DFT results

Formula	Case	Method	Remark	Result
amorphous WO3 with 4.1 OH per nm² (a model of tungsten's native oxide), carrying the product of O-H* + Ru(EtCp)(NC4H4) → O-Ru(EtCp)* + pyrrole	reaction Ru(EtCp)* + H2 → RuH* + EtCpH, surface cell area 1.46 nm²	r²SCAN+rVV10	one patch of a glass that a learned potential made; the reference surface relaxed to a lower form	H-C distance at the transition state (a bond that the reaction forms) 1.10 Å; Ru-H distance at the transition state (a bond that the reaction forms) 1.57 Å; H-H distance at the transition state (a bond that the reaction breaks) 2.77 Å; lower bound on the transition state's imaginary frequency 73 cm-1
disordered RuO2 layer on Ru(0001), with 3.8 OH per nm² (a model of ruthenium's native oxide), carrying the product of O-H* + Ru(tmm)(CO)3 → O-Ru(CO)3(tmm·H)*	reaction Ru(CO)3(tmm·H)* + H2 → RuH(CO)3* + tmm·H2, surface cell area 1.57 nm²	r²SCAN+rVV10	one patch of a glass that a learned potential made	H-C distance at the transition state (a bond that the reaction forms) 1.53 Å; Ru-H distance at the transition state (a bond that the reaction forms) 1.80 Å; H-H distance at the transition state (a bond that the reaction breaks) 0.96 Å; Ru-C distance at the transition state (a bond that the reaction breaks) 3.47 Å; lower bound on the transition state's imaginary frequency 1094 cm-1; zero-point correction to the transition-state energy (relative to the separated reactants) 0.05 eV
pristine (100) surface of TiN	reaction C4H7O* + H2O → butanal + OH* at a full inhibitor layer of butanal (bound by butanal → C4H7O* + ½ H2; 5.6 per nm²), surface cell area 1.78 nm²	r²SCAN+rVV10	-	H-C distance at the transition state (a bond that the reaction forms) 1.26 Å; O-H distance at the transition state (a bond that the reaction breaks) 1.38 Å; C-Ti distance at the transition state (a bond that the reaction breaks) 4.10 Å; O-Ti distance at the transition state (a bond that the reaction breaks) 2.08 Å; lower bound on the transition state's imaginary frequency 568 cm-1; zero-point correction to the transition-state energy (relative to the separated reactants) -0.04 eV
bare W(110) surface	reaction C6H5* + H2O → C6H6 + OH* at a full inhibitor layer of C6H6 (bound by C6H6 → C6H5* + ½ H2; 2.7 per nm²), surface cell area 1.48 nm²	r²SCAN+rVV10	-	H-C distance at the transition state (a bond that the reaction forms) 1.43 Å; O-H distance at the transition state (a bond that the reaction breaks) 1.19 Å; C-W distance at the transition state (a bond that the reaction breaks, shortest of 10) 2.19 Å; C-W distance at the transition state (a bond that the reaction breaks, longest of 10) 3.99 Å; lower bound on the transition state's imaginary frequency 1065 cm-1; zero-point correction to the transition-state energy (relative to the separated reactants) -0.01 eV